| compound | case | theory | remark | result |
|---|---|---|---|---|
| clean GaAs(001)-(2×4)β2 | reaction Sb2(g) → Sb2* (adsorption of a growth species), A = 2.55 nm² per surface cell | rev-vdW-DF2//r2SCAN+rVV10 | not checked against measurements | adsorption energy (negative if bound) -1.68 eV |
| surface-bound atomic chlorine on titanium (0001) | Cl coverage 1.9 atoms/nm², lowest-energy site | rev-vdW-DF2 | this method missed its lab check on pure metals; magnetic, but relaxed without spin | adsorption energy (Cl taken from gaseous HCl minus ½ H2, negative if exothermic) -2.86 eV |
| H-covered InN(0001) with a 2×2 N-adatom reconstruction | reaction InCH3(g) → InCH3* (adsorption of a growth species), A = 1.30 nm² per surface cell | RPBE//r2SCAN+rVV10 | not checked against measurements; a bond of the slab itself opens | adsorption energy (negative if bound) -1.26 eV |
| atomic B on the Si-terminated hexagonal MoSi2(10-11) surface | B coverage 1.4 atoms/nm², lowest-energy site | r2SCAN+rVV10 on rescaled rev-vdW-DF2 geometries | the same calculation in rev-vdW-DF2 missed its lab check on pure metals | adsorption energy (B taken from gaseous BH3 minus 3/2 H2, negative if exothermic) -0.92 eV |
| clean GaP(110) | reaction As2(g) → As2* (adsorption of a growth species), 1.25 nm² cell | HSE06-D3(BJ)//r2SCAN+rVV10 | not checked against measurements | adsorption energy (negative if bound) -1.67 eV |